Simulation summary

cyclo[CH2CH2CH2CH2CH2CH2CHCH]* → cyclo[CH2CH2CH2CHCH2CH2CHCH]* + H* on Rh(211) | rev-vdW-DF2 (remark: this method missed its lab check) | reaction barrier measured from the adsorbed reactant 0.60 eV | energy of the activated complex relative to the reactant in the gas phase -1.48 eV
an extra Ba atom in amorphous SiO2, charge +2, mean over cells | HSE06 on r2SCAN geometries (remark: not checked against measurements; a learned potential made the glass; a lower path may be missing) | barrier for 10 Å migration out of its deepest site 1.35 eV
gas-phase reaction Ru(allyl)2 → Ru(allyl) + allyl | a collision-limit estimate on PBE0-D3(BJ) (remark: not checked against measurements; a ground state's spin is unsure) | log10 of an upper bound on the high-pressure rate constant in s⁻¹ at 200 °C -13.4 | log10 of an upper bound on the high-pressure rate constant in s⁻¹ at 300 °C -7.6 | log10 of an upper bound on the high-pressure rate constant in s⁻¹ at 400 °C -3.5
gas-phase dissociative electron attachment e⁻ + GaEtCl2 → GaCl2⁻ + C2H5 | CCSD(T)//ωB97X-D3(BJ) (remark: not checked against measurements) | 0 K thermochemical threshold energy 0.01 eV
trigonal Nb2N [P-31m], ruthenium diffusion via vacancies, substitutional on the Nb site, paired with V_Nb | optB86b-vdW on r2SCAN geometries (remark: not checked against measurements; a structure wasn't relaxed in its final electronic state; activation energies built on it missed their lab check) | Em in the (001) plane 2.99 eV | upper-bound activation energy for migration in three dimensions 3.59 eV | E_saddle,max (solute hops) − E_min (solute–vacancy pair) 2.99 eV
methylated silica glass (SiCOH) with three Si atoms for every two methyl groups (simulation cell Si27C18O45H54), one Cl2 molecule | r2SCAN+rVV10 (remark: not checked against measurements; the glass is a bond-switching model; for the intact gas, which may also react with the glass) | solution energy at the most stable site (relative to the free gas, negative if bound, median of 5 cells) -0.45 eV | solution energy E_sol including ZPE at the lowest-energy site (vs. the free gas, negative = bound, median of 5 cells) -0.44 eV
orthorhombic TiSi2 [Fddd], In dissolved, element-rich limits at μi = μi(pure element) or where a vacancy formation energy reaches zero, other compounds neglected | optB86b-vdW on r2SCAN geometries (remark: the same calculation in r2SCAN missed its lab check) | equilibrium activation energy Q for diffusion via Si vacancies in the Ti-rich limit, measured from its lowest-energy site 2.13 eV | activation energy for Si-vacancy-mediated diffusion at equilibrium under Si-rich conditions, referenced to the most stable site 2.96 eV
Bi_3 on single-layer WSe2, lowest-energy 3D or upright configuration | r2SCAN+rVV10 | minimum Bi-Bi interatomic distance in the cluster 2.86 angstrom | minimum distance to surface Se atoms 3.68 angstrom | qB(cluster) 0.08 e | net spin magnetisation of the cluster by Hirshfeld partitioning 1.0 μ_B | energy to detach the cluster from the support with its shape held frozen (positive if bound) 0.46 eV
ZnO (wurtzite), Cd content 16.7% of cation sites, no applied stress, one SQS realization with cell contents Zn40Cd8O48 | r2SCAN+rVV10 | effective coordination number of Zn 4.0 | mean bond distance of Zn to its bonded neighbours 1.971 angstrom | effective coordination number of Cd 4.0 | mean bond distance of Cd to its bonded neighbours 2.172 angstrom | effective coordination number of O 3.9 | mean bond distance of O to its bonded neighbours 1.990 angstrom
amorphous 3:1:2 indium-gallium-zinc oxide, O atom (neighbours Zn at 1.94 Å (which has 3 O), Zn at 1.97 Å (4 O), Zn at 1.99 Å (4 O), Zn at 2.00 Å (4 O); 3.18 Å from the defect) at an O vacancy (charge 0; the missing O was bonded to 1 In, 1 Ga and 2 Zn; nearest metals Ga at 1.8 Å, Zn at 1.9 Å, Zn at 2.4 Å, In at 2.5 Å and In at 3.4 Å) | LAK with a full core hole on r2SCAN geometries (remark: such values missed their lab check; a learned potential made the glass) | O K-edge XAS onset shift vs. the same atom in the defect-free structure -0.52 eV | defect-induced shift of the same atom's O K-edge absorption centroid 0.05 eV
CH3N(ads) → CH2N(ads) + H(ads) on Si-terminated TaSi2(10-12) | r2SCAN+rVV10//rev-vdW-DF2 (remark: not checked against measurements; the surface itself rearranges) | reaction energy with each species adsorbed separately 0.35 eV
gaseous Ti(iPr)Cl3, name: trichloro(isopropyl)titanium | ωB97M-V//ωB97X-D3(BJ) | Ti 3d contribution to the orbital occupied by the extra electron at the optimized anion geometry 80 % | Cl 3p contribution to the orbital occupied by the extra electron at the optimized anion geometry 12 % | proportion of the added electron's orbital lying outside the occupied shells of the free atoms at the optimized anion geometry 7 % | excess-electron orbital RMS radius (optimised anion) 1.2 angstrom
amorphous 4:1:1 indium-gallium-zinc oxide, O atom (bonded to 3 In and 1 Ga; to 2 In and 1 Ga without the defect; 3.00 Å from the defect) at an O vacancy holding two H (charge +2; as one H on metal and a hydroxyl; the missing O was bonded to 4 In; nearest metals In at 2.1 Å, In at 2.2 Å, In at 2.3 Å, In at 2.7 Å and In at 3.6 Å) | r²SCAN (remark: not checked against measurements; a learned potential made the glass; includes a lasting rearrangement of the glass; without the cell's charged background, about 0.2 eV higher per unit of positive charge; with the core hole its sign may differ) | O 1s XPS binding energy shift (initial-state approximation) referenced to the mean of all O sites in the defect-free film 0.37 eV | initial-state contribution to the O 1s binding energy shift, referenced to the same atom with no defect present 0.21 eV
a-InZnO (In:Zn = 1:1), H atom (of a hydroxyl; nearest O at 0.976 and 2.06 Å; its O has Zn at 1.96 Å (which has 5 O), Zn at 2.05 Å (4 O), In at 2.25 Å (5 O)) at interstitial H (charge +1; as a hydroxyl; nearest metals Zn at 2.3 Å, Zn at 2.5 Å, In at 2.7 Å, Zn at 2.7 Å and In at 2.9 Å) | LAK on r2SCAN geometries (remark: such values missed their lab check, which had only other elements; a learned potential made the glass; includes a lasting rearrangement of the glass) | ²H NMR quadrupolar coupling parameter C_Q 0.264 MHz | electric field gradient asymmetry parameter 0.02
amorphous InGaZnO4 with a low mass density of 5.53 g cm⁻³, O atom (bonded to 1 In and 2 Ga; 3.15 Å from the defect) at an O vacancy (charge +2; the missing O was bonded to 2 In and 1 Ga; nearest metals In at 2.5 Å, Ga at 3.0 Å, In at 3.0 Å, Zn at 3.1 Å and In at 3.3 Å) | HSE06 on r2SCAN geometries (remark: such values missed their lab check; a learned potential made the glass; the sign means little, as η is near 1) | ¹⁷O NMR quadrupolar coupling parameter C_Q 4.49 MHz
vapor-phase RuF(OH) splitting into neutral RuF and OH fragments | CCSD(T)//ωB97X-D3(BJ) (remark: not checked against measurements) | energy required to break the bond at T = 0 K 4.26 eV